Computed values

Crystal; Space group; System; Method; Remark; Result
Si; Fd-3m; Re on Si's site at the Frank partial of interstitial type, Burgers vector 1/3⟨111⟩, line along ⟨110⟩, fault plane (111), core structure: 5/7 ring, with every atom fourfold, one defect per 15.4 Å of line; dielectric-dependent r2SCAN hybrid on r2SCAN geometries; the same calculation in r2SCAN missed its lab check; binding energy to the dislocation (positive if they attract, charge -1) 1.30 eV
alpha-aluminium oxide; -; Y_{Al}–La_{Al}, charge -1, spin 1/2, about C1 symmetry, nucleus: Al with 6 O at 1.78 to 2.06 Å, 4.89 Å from the atom with the most spin; DD-PBE0 on HSE06 geometries; the isotropic part lacks core polarization; "isotropic ²⁷Al hyperfine coupling a 43.5 MHz; axial ²⁷Al hyperfine coupling b (A∥ = a + 2b) 1.74 MHz"